r2SCAN+D3(BJ) run on NbMoS4 (space group Pmmn) finished: K_0 = 57 GPa